Simulation summary

otherwise passivated Si(001)-(2×1):Cl surface, reaction AlCl3(g) → AlCl2* + Cl* (dissociative adsorption) at the two atoms of one dimer (bare Si and bare Si), 2.36 nm² cell
functional: transition-state theory on HSE06-D3(BJ)//r2SCAN+rVV10 with a ωB97M-V cluster correction
remark: r2SCAN+rVV10 missed its lab check on barriers
log10 surface reaction rate constant (s⁻¹, from the adsorbed state, 400 °C): 11.9
log10 surface reaction rate constant (s⁻¹, from the adsorbed state, 600 °C): 12.1
log10 surface reaction rate constant (s⁻¹, from the adsorbed state, 800 °C): 12.2
log10 surface reaction rate constant (s⁻¹, from the adsorbed state, 1000 °C): 12.2

otherwise H-covered Si0.5Ge0.5(001)-2×1, strained to the lattice of Si (−2.0%), reaction Ge2H6(g) → GeH3* + GeH3* (dissociative adsorption) at the two atoms of one dimer (bare Ge and bare Ge), 2.36 nm² cell
functional: transition-state theory on rev-vdW-DF2//r2SCAN+rVV10
remark: r2SCAN+rVV10 missed its lab check on barriers; one random arrangement of the alloy
log10 k_ads→TS (k in s⁻¹) at 800 °C: 7.9
log10 k_ads→TS (k in s⁻¹) at 1000 °C: 8.6

α-cristobalite SiO2(101) with 4.9 Q3 silanols (single Si-OH) per nm², reaction O-BCl2* + H2O + H2O → O-BCl(OH)* + HCl + H2O (co-reactant's ligand exchange; following O-H* + BCl3 → O-BCl2* + HCl; the grafted B is bonded to one O of the surface), 1.63 nm² cell
functional: transition-state theory on r2SCAN+rVV10
remark: this method missed its lab check on barriers; the products lie above the transition state
log10 k_ads→TS (k in s⁻¹) at 100 °C: 9.6
log10 k_ads→TS (k in s⁻¹) at 200 °C: 10.3
log10 k_ads→TS (k in s⁻¹) at 300 °C: 10.8
log10 k_ads→TS (k in s⁻¹) at 400 °C: 11.1